Simulation summary

Formula & Case & Functional & Quadrupole coupling constant CQ(²⁷Al) [MHz] & Atomic spin population (Voronoi partitioning) [electrons] \\
\hline
wurtzite AlN & Hf_Al-Ca_Al, charge -1, spin 1/2, about C1 symmetry, nucleus: Al with 4 N at 1.80 to 1.91 Å, 5.44 Å from the atom with the most spin & r2SCAN on HSE06 geometries & -6.00 & 0.007 \\